First-principles data

Si, defect pair of a substitutional aluminum dopant and interstitial cobalt, charge 0, spin 1, about C3v symmetry, nucleus: Si with 4 Si at 2.36 to 2.39 Å and 1 Co at 2.77 Å, 2.77 Å from the atom with the most spin, mean of 3 alike by r²SCAN on HSE06 geometries (remark: the isotropic part lacks core polarization) → isotropic hyperfine constant a(²⁹Si) -9.78 MHz, ²⁹Si dipolar hyperfine coupling T (A∥ = a_iso + 2T) -0.99 MHz
Mg and Nb co-doped wurtzite GaN (33.3% and 16.7% of cation sites, respectively), 0 GPa, one Ga₂₄Mg₁₆Nb₈N₄₈ quasirandom supercell, lowest of the unconstrained ferroelectric switching paths found, 48 formula units by r2SCAN meta-GGA (remark: not checked against measurements) → barrier height for polarization switching 54.1 meV per formula unit
reactant complex of the gas-phase reaction MoO2Br2 + Si(OH)(OSiH3)3 → MoO2(OSi(OSiH3)3)Br + HBr, singlet; second reactant: a molecular model of a lone silanol; surface modeled: silica by ωB97X-D3(BJ) → Mo-Br bond length (bond that breaks during the reaction) 2.43 angstrom, Mayer bond index of the Mo-Br bond that the reaction cleaves 0.97, H-O bond length (bond that breaks during the reaction) 0.96 angstrom, Mayer bond index of the H-O bond that the reaction cleaves 0.90, Mo-O bond distance (bond that forms during the reaction) 2.43 angstrom, Mayer bond order of the new Mo–O bond made by the reaction 0.19
α-quartz SiO2(10-10) with 7.6 vicinal silanols per nm², band of the O-H stretch of weakly hydrogen-bonded OH bonded to Si (5 modes per cell), cell covering 1.3 square nanometres by DFT (PBEsol) (remark: such values missed their lab check in r2SCAN+rVV10) → intensity-weighted centroid of the harmonic frequencies 3411 1/cm
Rh [Fm3̄m, cubic], substitutional Be on the Rh site at the maximum of the generalized stacking fault energy (GSFE) curve for 1/6[112̄] slip on the (111) plane by PBEsol on r²SCAN geometries (remark: not checked against measurements) → E_seg at the site nearest the fault plane, negative for binding -0.103 eV
reaction MoO₂Br₂(g) + e⁻ → MoOBr₂⁻(g) + O(g) by ωB97M-V//ωB97X-D3(BJ) (remark: not checked against measurements; unsure, as CCSD(T) disagrees) → thermochemical onset at 0 K 3.40 eV
B₄C [Cm, monoclinic], nitrogen dopant on a carbon site, Wyckoff 2a site, 4-fold coordinated by B, mean neighbour distance 1.56 Å by r²SCAN with HSE06 band edges (remark: this method missed its lab check) → maximum stable charge state 1 e, q_min (lowest stable charge state) -1 e
GaAs, nitrogen dopant on an arsenic site by DD-RSH-CAM → distance between N and its nearest neighbor Ga in the 0 charge state 2.09 angstrom, Δr(N) from the lattice site, q = 0 0.00 angstrom
Mn_6 cluster supported on a WS₂ monolayer, most stable structure located, not reacted with the substrate by DFT (PBEsol) (remark: the same calculation in r2SCAN+rVV10 missed its lab check; rests on an intact structure that is metastable against reacting with the surface) → energy to split into supported clusters of 4 and 2 atoms 2.75 eV
the gas-phase dissociative electron attachment e⁻ + SiHFBr → SiFBr⁻ + H by CCSD(T)//ωB97X-D3(BJ) (remark: not checked against measurements) → thermochemical onset at 0 K 0.97 eV
O-deficient, Ca-doped monoclinic HfO₂ (P21/c), 3.12% of cation sites holding Ca and 1.56% of O sites empty for charge neutrality, in-plane lattice fixed to the polar phase's (111) plane at -2% biaxial strain, most stable orientation of this phase, one Hf₃₁CaO₆₃ special quasirandom structure by r²SCAN+rVV10 (remark: the monoclinic phase is strongly distorted) → average Bader charge per Ca atom 1.57 e, average Bader charge per Hf atom 2.72 e, average Bader charge per O atom -1.36 e
wurtzite AlN with 25% Yb on the cation sublattice, zero stress, single Al₃₆Yb₁₂N₄₈ SQS, homogeneous polarization switching via the nonpolar h-BN-like phase by r²SCAN+rVV10 → mean anion displacement between the two polarization states, relative to the cations 1.115 angstrom, effective charge of an anion over its travel -3.00 e
dissociation of adsorbed CH₂C(N)NH₂ into adsorbed CH₂C(N)NH and H on the Ni/Si-terminated NiSi(111) surface by RPBE//rev-vdW-DF2 (remark: the surface itself rearranges) → activation energy from the adsorbed reactant 1.28 eV
Ni₁₂P₅ [I4/m, tetragonal], at the r2SCAN equilibrium geometry by r2SCAN meta-GGA → ρ₀λ product along a (constant mean free path approximation) 18.7 ×10⁻¹⁶ Ω m², ρ₀λ product along c (constant mean free path approximation) 11.2 ×10⁻¹⁶ Ω m², resistivity × mean free path (constant MFP, based on direction-averaged conductivity) 15.3 ×10⁻¹⁶ Ω m²
SiCl₂CH₃* ⟶ CH₃* + SiCl₂* dissociation on the mixed Ru/Si-terminated (110) facet of RuSi (CsCl type) by rev-vdW-DF2 (remark: not checked against measurements) → reaction energy relative to isolated adsorbed species, without coadsorbate interactions 0.80 eV
gaseous RuOBr3⁺, triplet, cation of: tribromooxoruthenium by ωB97X-D3(BJ) → R_Ru–O 1.617 angstrom, center-to-ligand Ru-Br separation 2.273 angstrom, ∠Br–Ru–Br 105 degrees, θ(Br–Ru–O) 114 degrees